{"formula": "HfO2(-111) (monoclinic, fluorinated surface, 18.3 F/nm²)", "case": "reaction Hf(NMe3)2* + 4 F* → Hf vacancy + HfF4(NMe3)2(g) at a top Hf atom (originally bonded to 6 F; already out on the surface, 6.3 Å from its lattice site), with surface reconstruction, 1.31 nm² surface cell", "xc": "HSE06-D3(BJ)//r2SCAN+rVV10", "remark": "not checked against measurements; includes a rearrangement of the surface; the surface has many rebuilt forms, and lower ones may exist; the surface is metastable, as it has a lower form", "energy change on desorption of the etch product [eV]": 3.51}
{"formula": "chlorinated monoclinic HfO2(-111), with 9.2 Cl per nm²", "case": "reaction Hf(CF3COO)* + 3 Cl* → Hf vacancy + HfCl3(CF3COO)(g) at a top Hf atom (originally bonded to 4 O and 3 Cl), 1.31 nm² cell", "xc": "rev-vdW-DF2//r2SCAN+rVV10", "remark": "not checked against measurements; includes the strain of a crowded layer; may include a rearrangement of the surface", "energy change on desorption of the etch product [eV]": 1.98}
{"formula": "amorphous HfOF2", "case": "reaction Hf(HCOO)2* + 2 F* → Hf vacancy + HfF2(HCOO)2(g) at a top Hf atom (originally bonded to 6 F), 1.39 nm² cell", "xc": "rev-vdW-DF2//r2SCAN+rVV10", "remark": "not checked against measurements; a state may be metastable; one site of one small amorphous model", "energy change on desorption of the etch product [eV]": 3.21}
{"formula": "α-AlF3(01-12) with one added AlF3 unit", "case": "reaction Al(CH3COO)3* → Al(CH3COO)3(g) at the added Al atom (originally bonded to 5 F), 1.92 nm² cell", "xc": "RPBE//r2SCAN+rVV10", "remark": "not checked against measurements; a state is an ion pair, not a neutral adsorbed molecule; a state may be metastable", "energy change on desorption of the etch product [eV]": 1.77}
{"formula": "fivefold-coordinated site on GaF3(01-12)", "case": "reaction Ga(acnac)3* → Ga vacancy + Ga(acnac)3(g) (acnac = 4-iminopent-2-en-2-olate) at a top Ga atom (originally bonded to 5 F), surface unit cell of 2.01 nm²", "xc": "ωB97M-V//r2SCAN+rVV10", "remark": "not checked against measurements; a state may be metastable", "energy change on desorption of the etch product [eV]": 4.52}
{"formula": "HfF4(100) with one added HfF4 unit", "case": "reaction HfI3* + F* → HfFI3(g) at the added Hf atom (originally bonded to 6 F), 1.52 nm² cell", "xc": "ωB97M-V//r2SCAN+rVV10", "remark": "not checked against measurements", "energy change on desorption of the etch product [eV]": 1.95}
{"formula": "bixbyite-structure Y2O3(111) fluorinated to 3.1 F per nm²", "case": "reaction Y(CO)* + 3 F* → Y vacancy + YF3(CO)(g) at a top Y atom (originally bonded to 3 O and 3 F), surface unit cell of 1.94 nm²", "xc": "HSE06-D3(BJ)//r2SCAN+rVV10", "remark": "not checked against measurements; a state may be metastable", "energy change on desorption of the etch product [eV]": 8.24}
{"formula": "CoCl2(10-14) with one added CoCl2 unit", "case": "reaction Co(OCH3)* + Cl* → CoCl(OCH3)(g) at the added Co atom (originally bonded to 4 Cl), 1.49 nm² cell", "xc": "rev-vdW-DF2//r2SCAN+rVV10", "remark": "not checked against measurements; its electronic state is in doubt", "energy change on desorption of the etch product [eV]": 1.55}